Calculated properties

Within HSE06 ΔSCF on r2SCAN+rVV10 geometries, a surface O atom (bonded to H, and to C of the adsorbate; accepting an H bond from O, donating an H bond to O; 1.2 Å above the adsorbate-free surface's top heavy atom) beside reacted MeCHO (turned into C2H5O2 (with OH from the slab, on Si)) on SiO2(101) (α-cristobalite, single SiOH: 4.9 nm⁻²) (coverage 0.61 per nm²) (remark: its lab check passed, but had no case like this; other products may be lower) is found to have a binding energy E_b of the oxygen 1s level with respect to the vacuum level of the surface without adsorbates (calibrated to one measured line) of 538.56 eV and an O 1s binding energy shift relative to the substrate peak of 0.61 eV.
An O atom (bonded to 2 Si of the surface) of reacted NO (split into N (on Ni and Si) and O (on Si)) on clean (010) face of orthorhombic NiSi (Pnma, shortest axis b) (coverage 0.89 per nm²) was studied in r2SCAN ΔSCF on r2SCAN+rVV10 geometries (remark: its lab check passed, but had no case like this; the thin slab distorts; the surface is metastable, as it has a lower form; other products may be lower), where its O 1s core-level binding energy relative to E_F (calibrated against one experimental peak) equals 530.42 eV.